Calculated properties

Calculations on an In vacancy with added 2 H near the interface of amorphous HfO2 on amorphous In3GaZn2O8 (3.2 Å into the amorphous In3GaZn2O8 from interface 1) with r2SCAN meta-GGA (remark: one site in one model; not checked against measurements) yield an Eb (positive = bound) vs. 2 isolated interstitial H atoms 6.3 Å into a-In₃GaZn₂O₈, EF at midgap of a-In₃GaZn₂O₈ of 1.95 eV and an interstitial-H binding energy (positive if bound) relative to 2 separate H_i 6.3 Å into amorphous In₃GaZn₂O₈, Fermi energy at the a-In₃GaZn₂O₈ CBM of 2.32 eV.